YbClF in P4/nmm, holes by HSE06 + SOC (remark: The holes are so heavy that they may hop rather than move in bands, which the calculation assumes) -> (S²σ/τ)_max at T = 300 K 1.4 ×10¹⁰ W/(m K² s), (S²σ/τ)_max at T = 600 K 0.89 ×10¹⁰ W/(m K² s), (S²σ/τ)_max at T = 900 K 0.64 ×10¹⁰ W/(m K² s)
Li2CoGeS4 in Pc, at 600 K by r2SCAN -> lattice contribution to the thermal conductivity 4.3 W/mK, isotopically pure lattice thermal conductivity 4.3 W/mK, lattice thermal conductivity at a grain size of 100 nm 2.9 W/mK, lattice contribution to the thermal diffusivity 2.1 mm²/s, volumetric heat capacity at constant volume 2.01 MJ/(m³ K), heat-capacity-weighted mean anharmonic linewidth relative to frequency (%) 3.4
trigonal MgZnPdF$_{6}$ in P-31c by r2SCAN -> average second-order on-site IFC of Mg atoms 198 N/m, average second-order on-site IFC of Zn atoms 185 N/m, average second-order on-site IFC of Pd atoms 204 N/m, average second-order on-site IFC of F atoms 114 N/m
rhombohedral Ba$_{3}$MgPtO$_{6}$ in R-3c by r2SCAN (remark: without LO-TO splitting) -> highest Γ-point phonon frequency 601 1/cm
orthorhombic AuAsTe in Pca2$_{1}$ by r²SCAN+rVV10 and r²SCAN -> max. longitudinal piezo coefficient e 0.21 C/m2, maximum d$_{33}$ over all directions 2.8 pC/N, highest shear-mode piezoelectric charge coefficient 5.0 pC/N, magnitude of the hydrostatic piezoelectric strain constant 1.2 pC/N, maximum longitudinal g coefficient 12.6 mV m/N, max. coupling kt² 0.2 %
Fr2PdCl6 in Fm-3m by r2SCAN -> Fröhlich-model mass m* of valence-band holes 3.4 m0, electron Fröhlich mass 0.98 m0
YWO4 in Cmmm by r²SCAN+U (remark: without LO-TO splitting) -> highest Γ-point phonon frequency 828 1/cm
Zn3Fe8GaO16 in Pm by r²SCAN+U -> rms displacement u$_{rms}$ of Ga along [100] at T = 298 K 0.063 Å, root mean square displacement (RMSD) of Ga along the crystallographic b axis at 298 K 0.063 Å, √⟨u_c²⟩ of Ga at 298 K 0.061 Å, rms displacement u$_{rms}$ of O along [100] at T = 298 K 0.072 Å, root mean square displacement (RMSD) of O along the crystallographic b axis at 298 K 0.071 Å, √⟨u_c²⟩ of O at 298 K 0.071 Å
tetragonal ZnIn$_{2}$SnAs$_{4}$ in I-42m, mobile electrons by HSE06 + SOC -> absolute Seebeck coefficient S(T = 900 K) at doping level N = 1e+18 cm⁻³ -229 uV/K, absolute Seebeck coefficient S(T = 900 K) at doping level N = 1e+19 cm⁻³ -110 uV/K
tetragonal LaCrAsO in P4/nmm by r2SCAN -> formation energy -2.03 eV atom⁻¹
monoclinic Sr$_{3}$WO$_{6}$ in Cc by r2SCAN (remark: has imaginary modes; without LO-TO splitting) -> highest Γ-point phonon frequency 835 1/cm
inverse perovskite Sr$_{3}$SbN by r²SCAN and r²SCAN+rVV10 -> static dielectric constant κ 27.4
monoclinic Mg(ClO$_{4}$)$_{2}$ in P2$_{1}$/c by r2SCAN (remark: without LO-TO splitting) -> highest Γ-point phonon frequency 1285 1/cm
trigonal SrB$_{12}$H$_{12}$ in P31c by r2SCAN -> phonon free energy at 50 K 189 meV atom⁻¹, phonon free energy at 100 K 189 meV atom⁻¹, phonon free energy at 200 K 185 meV atom⁻¹, phonon free energy at 298 K 179 meV atom⁻¹, phonon free energy at 600 K 143 meV atom⁻¹, phonon free energy at 1000 K 56 meV atom⁻¹
orthorhombic Ga$_{2}$S$_{3}$ in Cmc2$_{1}$, 300 K by r²SCAN+rVV10 -> lattice contribution to the thermal conductivity 3.0 W/mK, isotopically pure lattice thermal conductivity 3.0 W/mK, lattice thermal conductivity at a grain size of 100 nm 2.0 W/mK, lattice contribution to the thermal diffusivity 1.6 mm²/s, volumetric heat capacity at constant volume 1.85 MJ/(m³ K), heat-capacity-weighted mean anharmonic linewidth relative to frequency (%) 3.4
Ba2CoTeO6 in Fm-3m by r²SCAN+U -> barium phonon band centre 116 1/cm, cobalt phonon band centre 182 1/cm, tellurium phonon band centre 259 1/cm, oxygen phonon band centre 391 1/cm